| Crystal | Space group | Case | Method | Remark | Result |
|---|---|---|---|---|---|
| clean Ru(0001) | - | C atom (bonded to 3 H and C) of intact adsorbed Si(nPr)Cl3, areal coverage of 0.99 per square nanometer | r²SCAN on r²SCAN+rVV10 geometries | at best metastable, as a reacted form is lower | Bader charge on C in the ground state 0.02 e; final-state Bader charge of C, including the core-hole charge -1.10 e; Bader electrons gained by the adsorbate upon core-hole creation (overestimates the charge transfer) 0.36 |
| a-In–Ga–Zn–O with cation ratio In:Ga:Zn = 2:1:1 | - | In atom (bonded to 5 O at 2.01 to 2.45 Å), pristine structure from quench run 3 | HSE06 on r²SCAN geometries | such values missed their lab check, which had only other elements; a learned potential made the glass | quadrupole coupling constant C_Q of ¹¹⁵In -430 MHz |
| Si0.5Ge0.5(100) passivated with OH on the Si end and H on the Ge end of every dimer, switching sides from one dimer to the next in the row | - | surface O atom (bonded to Si, and to Si of the adsorbate; 0.1 Å above the adsorbate-free surface's top heavy atom) beside the adsorbed product of the step O-H* + SiMe3(NMe2) → O-SiMe3* + HNMe2, areal coverage of 0.82 per square nanometer | PBEsol ΔSCF on r²SCAN+rVV10 geometries | its lab check passed, but had no case like this; one random arrangement of the alloy; the product may have lower forms | O 1s core-level binding energy (CLBE, from the surface's pre-adsorption vacuum level, aligned to one measured peak) 535.82 eV |
| amorphous InGaZnO4 | - | Ga atom (bonded to 5 O; to 4 O without the defect; 3.83 Å from the defect) at an O vacancy (charge +2; the missing O was bonded to 2 Ga and 1 Zn; nearest metals Zn at 1.8 Å, Ga at 2.2 Å, Ga at 2.3 Å, Zn at 2.9 Å and Zn at 3.4 Å) | LAK on r²SCAN geometries | such values missed their lab check; a learned potential made the glass; the sign means little, as η is near 1 | ⁷¹Ga quadrupolar coupling constant C_Q 16.9 MHz |
| the reaction CF* → C* + F* on Co(0001) | - | - | rev-vdW-DF2 | - | dTS(C-F), breaking bond 1.87 Å; abs(ν_imag) at the TS, rigid slab 226 cm⁻¹; total net Bader charge of the adsorbed species in the TS geometry -0.95 e; zero-point energy correction to the forward activation energy -0.05 eV |
| Cl substituting for one Al atom at a depth of 1.1 Å in Al-terminated Al3Ti(110) | - | off-site relaxation of Cl | RPBE on rescaled rev-vdW-DF2 geometries | the same calculation in rev-vdW-DF2 missed its lab check on pure metals | E_sub (Cl from HCl(g) − ½H2(g), Al to Al(s)) 1.30 eV; energy change on moving the impurity to this site from an equivalent site 4.0 Å below the surface -0.87 eV |
| clean Cu(111) | - | reaction Ru(tmm)(CO)3 → Ru(tmm)(CO)2* + CO* (Ru(tmm)(CO)3 = tricarbonyl(trimethylenemethane)ruthenium) at a full inhibitor layer of 1-hexyne (bound by BuCCH → C6H9* + ½ H2; 6.1 per nm²), less one molecule per cell,, 1.48 nm² surface unit cell, gas-phase pressure of 10 Pa | transition-state theory on r²SCAN+rVV10 | not checked against measurements; from a constrained structure, not a true saddle; the inhibitors move aside, over an unknown barrier; the product can fall back, so it assumes a further step that takes 1 s; the top may be a constrained point on the way into the layer; with estimated vibrations | log10 of the site-normalised net rate (s⁻¹) at 150 °C, parallel reactions not considered -16.2; log10 of the site-normalised net rate (s⁻¹) at 250 °C, parallel reactions not considered -14.0; log10 of the site-normalised net rate (s⁻¹) at 350 °C, parallel reactions not considered -13.7 |
| gas-phase reaction SnMe4 + NH3 → SnMe3(NH2) + CH4 | - | - | PBE0-D3(BJ) | not checked against measurements; the barrier from the reactants' complex may be much higher | HTS − ΣH(separated reactants) at 298 K, one step 160.8 kJ/mol; ΔS‡ (298 K, 1 bar), one step, relative to separated reactants -133 J/(mol K) |
| polar o-HfO2 with 12.5% of the cations replaced by Y and 3.12% of the O sites left vacant as compensation | - | (001) film with εxx = εyy = 0% in the film plane, one quasirandom Hf28Y4O62 supercell, monodomain, index 1 for the long axis, index 3 for the polarization direction relative to fluorite | r²SCAN+rVV10 | not checked against measurements | C44 81 GPa; C55 65 GPa; C66 108 GPa |
| 4H-carborundum | - | C–Ge defect pair (C_Si–Ge_Si), 4H, q = 0, Cs symmetry | r2SCAN | - | average C–C bond length over 4 bonds to the defect C 1.675 Å; total spin magnetic moment 0 μ_B |
| solid Ti(C16H34N2O2)(OiPr)2 (C16H34N2O2 has SMILES CN(CCN(C)CC([O-])C(C)(C)C)CC([O-])C(C)(C)C) | - | molecular crystal, space group P-1, Z = 2 in the primitive cell | rev-vdW-DF2 | - | density ρ 1.169 g/cc |
| aqueous equilibrium [GeF3(OH)2]⁻ + HF ⇌ [GeF4(OH)(H2O)]⁻ | - | - | r²SCAN-D4/SMD//B3LYP-D4 with 12 explicit outer waters | not checked against measurements, and ωB97M-V/SMD's mean absolute error on binding constants is 1.8 log units | log Keq at 25 °C 5.1 |
| bare Si(100) in the p(2×2) buckled-dimer reconstruction | - | Cl atom (bonded to In) of intact adsorbed InCl3, areal coverage of 0.85 per square nanometer | r²SCAN on r²SCAN+rVV10 geometries | partly dissociated, with a bond stretched by over 18%; at best metastable, as a reacted form is lower | Bader charge on Cl in the ground state -0.57 e |
| orthorhombic Pd2 Ta1 | Immm | - | r²SCAN + SOC | not checked against measurements | total EPC strength λ 0.484; λtr along the a axis 0.593; electron–phonon transport coupling parameter λtr for current along b 0.419; transport electron-phonon coupling constant λtr along c 0.404; ω_log 11.6 meV |
| one added water molecule (whole or as two hydroxyls) in amorphous In-Zn oxide (In:Zn = 1:3) | - | charge 0, as two hydroxyls, with O bonded to Zn at 2.05 Å, Zn at 2.10 Å, In at 2.15 Å, and O bonded to Zn at 2.04 Å, Zn at 2.08 Å, Zn at 2.10 Å | r2SCAN | a learned potential made the glass | harmonic wavenumber of the highest localised defect vibration (host immobilised) 3505 cm⁻¹; mean q_Bader of that O -1.29 e |
| the gas-phase dissociation ZrCl(OEt) → ZrCl + OEt | - | - | r²SCAN-D4//ωB97X-D3(BJ) | not checked against measurements; a ground state's spin is unsure; a structure keeps a stray imaginary mode | bond cleavage energy at 0 K 4.98 eV |
| the gas-phase reaction BMe2(OSiH3) → BMe(OSiH3) + Me | - | - | a collision-limit estimate on CCSD(T)//PBE0-D3(BJ) | not checked against measurements | log10 of the upper-bound first-order rate constant (s⁻¹) in the high-pressure limit at 200 °C -28.3; log10 of the upper-bound first-order rate constant (s⁻¹) in the high-pressure limit at 300 °C -20.1; log10 of the upper-bound first-order rate constant (s⁻¹) in the high-pressure limit at 400 °C -14.4 |
| reaction IrCp(CO)2* → Ir(CO)2* + (Cp)* on Ir(111) | - | - | harmonic transition-state theory on rev-vdW-DF2 | this method missed its lab check on barriers | log10 of the rate constant of the forward reaction in s⁻¹ at 200 °C 9.0; log10 of the rate constant of the forward reaction in s⁻¹ at 300 °C 9.7; log10 of the rate constant of the forward reaction in s⁻¹ at 400 °C 10.2; base-10 logarithm of the per-site reverse rate constant in s⁻¹ at 300 °C and unit coverages 7.1; log10 of the probability of reaction per surface impingement from the gas at 300 °C 0.0 |
| In atom inserted into amorphous InGaZnO4 | - | in charge state +3, mean value across supercells | r2SCAN | not checked against measurements; a learned potential made the glass; a lower path may be missing | Em for migration 10 Å away from the lowest-energy site 2.89 eV |
| a-In–Ga–Zn–O with cation ratio In:Ga:Zn = 2:3:1 | - | Zn atom (bonded to 5 O; to 4 O without the defect; 1.64 Å from the defect) at an O vacancy (charge +2; the missing O was bonded to 2 Ga and 1 Zn; nearest metals Zn at 1.6 Å, Ga at 2.4 Å, Ga at 2.7 Å, Zn at 3.5 Å and Ga at 3.5 Å) | HSE06 on r²SCAN geometries | such values missed their lab check; a learned potential made the glass; the sign means little, as η is near 1 | C_Q(⁶⁷Zn) -22.5 MHz |
| a-SiO2 with a surface OH coverage of 4.1 per nm² | - | (1-ethyl-1,4-cyclohexadiene)(ethylbenzene)ruthenium adsorbed on a full inhibitor layer of (dimethylamino)trimethylsilane (bound by SiMe3(NMe2) + H* → SiC3H9* + C2H7N; 2.8 per nm²), less one molecule per cell,, surface cell area 1.45 nm² | ωB97M-V//r²SCAN+rVV10 | not checked against measurements; one patch of a glass that a learned potential made; the slab has a lower form | energy of molecular adsorption, with negative values meaning bound -0.97 eV |
| amorphous In-Ga oxide (In:Ga = 1:1) | - | H on metal at an O vacancy holding one H (charge +1) | r2SCAN | such values missed their lab check, which had only other elements; a learned potential made the glass; some sites include a lasting rearrangement of the glass | site-averaged ²H NMR quadrupolar coupling magnitude C_Q (12 sites) 0.066 MHz; minimum magnitude of the ²H quadrupolar coupling constant C_Q over 12 sites 0.038 MHz; unsigned quadrupolar coupling C_Q of the ²H nucleus, greatest value among 12 sites 0.082 MHz; 1σ width of the distribution of ²H quadrupolar coupling (C_Q) magnitudes over 12 sites 0.015 MHz; size of the quadrupole coupling C_Q of ²H (mean over the 3 sites where it's bonded to 2 In) 0.054 MHz; size of the quadrupole coupling C_Q of ²H (mean over the 7 sites where it's bonded to 1 In and 1 Ga) 0.073 MHz |
| gas-phase reaction WCp2H2 + HF → WCpH2F + CpH | - | - | PBE0-D3(BJ) | not checked against measurements; the barrier from the reactants' complex may be much higher | HTS − ΣH(separated reactants) at 298 K, one step 144.9 kJ/mol; ΔS‡ (298 K, 1 bar), one step, relative to separated reactants -134 J/(mol K) |
| gas-phase fragmentation of BiF4⁺ to F⁺ and neutral BiF3 | - | - | ωB97M-V//ωB97X-D3(BJ) | not checked against measurements; unsure, as CCSD(T) disagrees | D(0 K) 7.06 eV |